DFT results

LAK on r²SCAN geometries run on low-density non-crystalline InGaZnO4 (mass density 5.53 g/cm³), O atom (bonded to 4 In; 2.92 Å from the defect) at an O vacancy holding two H (charge 0; as two H on metals; the missing O was bonded to 2 In and 1 Zn; nearest metals In at 2.0 Å, Zn at 2.1 Å, In at 2.1 Å, Zn at 3.6 Å and Zn at 3.6 Å) (remark: such values missed their lab check; a learned potential made the glass) finished: ¹⁷O quadrupole coupling C_Q (eQV_zz/h) = 1.83 MHz